the study of doping limits (r2SCAN, against HSE06's band edges) gives CsSmMgSe3 (Cmcm) a p-type doping limit above the valence-band top of 0.32 eV and a n-type doping limit below the conduction-band bottom of 0.06 eV.

the study of doping limits (r2SCAN+rVV10, against HSE06's band edges) predicts that SnMgCa2Te4 (#166) has a p-type doping limit above the valence-band top of -0.55 eV and a n-type doping limit below the conduction-band bottom of 1.23 eV.

the study of doping limits (r2SCAN+rVV10, against HSE06's band edges) predicts that GaSrPO (#160) has a p-type doping limit above the valence-band top of 0.13 eV, a n-type doping limit below the conduction-band bottom of -0.02 eV and a lower doping limit of -0.02 eV.

the study of doping limits (r2SCAN, against HSE06's band edges) gives Mg2Li2SiTeS4 (#44) a p-type doping limit above the valence-band top of 1.26 eV, a n-type doping limit below the conduction-band bottom of 0.21 eV and a lower doping limit of 0.21 eV.

the study of doping limits (r2SCAN+rVV10, against HSE06's band edges) gives Ca3SrSe4 (#65) a p-type doping limit above the valence-band top of -0.57 eV, a n-type doping limit below the conduction-band bottom of -1.22 eV and a higher doping limit of -0.57 eV.

the study of doping limits (r2SCAN+rVV10, against HSE06's band edges) predicts that Mg10Sb2Te7 (#44) has a p-type doping limit above the valence-band top of 0.88 eV, a n-type doping limit below the conduction-band bottom of 0.64 eV and a lower doping limit of 0.64 eV.

the study of doping limits (r2SCAN, against HSE06's band edges) predicts that OsCa18O19 (#148) has a p-type doping limit above the valence-band top of -0.97 eV and a n-type doping limit below the conduction-band bottom of 3.63 eV.

the study of doping limits (r2SCAN+rVV10, against HSE06's band edges) gives Ge3SbN3S3 (#173) a p-type doping limit above the valence-band top of 0.89 eV, a n-type doping limit below the conduction-band bottom of 1.00 eV and a higher doping limit of 1.00 eV.

the study of doping limits (r2SCAN, against HSE06's band edges) gives Ag2Te3O8 (P-1) a p-type doping limit above the valence-band top of 1.29 eV.

the study of doping limits (r2SCAN, against HSE06's band edges) predicts that HfBaSeS2 (#62) has a p-type doping limit above the valence-band top of -0.19 eV and a n-type doping limit below the conduction-band bottom of -0.33 eV.

the study of doping limits (r2SCAN, against HSE06's band edges) gives Cu5In2Al3O10 (C2/m) a p-type doping limit above the valence-band top of -0.55 eV and a n-type doping limit below the conduction-band bottom of 1.57 eV.

the study of doping limits (r2SCAN, against HSE06's band edges) predicts that HfBaSe3 (#62) has a p-type doping limit above the valence-band top of -0.61 eV and a n-type doping limit below the conduction-band bottom of -0.79 eV.

the study of doping limits (r2SCAN+rVV10, against HSE06's band edges) predicts that TiSiTe4 (#36) has a p-type doping limit above the valence-band top of -0.27 eV and a n-type doping limit below the conduction-band bottom of -0.05 eV.

the study of doping limits (r2SCAN, against HSE06's band edges) predicts that cadmium metastannate (CdSnO3) (#161) has a p-type doping limit above the valence-band top of 1.71 eV and a n-type doping limit below the conduction-band bottom of -1.50 eV.

the study of doping limits (r2SCAN+rVV10, against HSE06's band edges) predicts that Si7C7H4 (Amm2) has a p-type doping limit above the valence-band top of -0.01 eV and a n-type doping limit below the conduction-band bottom of -1.12 eV.

the study of doping limits (r2SCAN, against HSE06's band edges) gives AlZnMgNaTe4 (#7) a p-type doping limit above the valence-band top of 0.90 eV, a n-type doping limit below the conduction-band bottom of 0.68 eV and a lower doping limit of 0.68 eV.